{"compound": "Mn1 Sb2 Yb1", "space_group": "P4/nmm, tetragonal", "method": "r²SCAN", "ε1 at 633 nm": 2.1, "imaginary dielectric function ε2(633 nm)": 12}
{"compound": "Ni1 O4 W1", "space_group": "C2/m, monoclinic", "method": "r2SCAN+U", "magnitude of the Ni spin magnetic moment with spin-orbit coupling [μ_B]": 1.70, "net μ_spin (SOC) [μB per formula unit]": 2.00}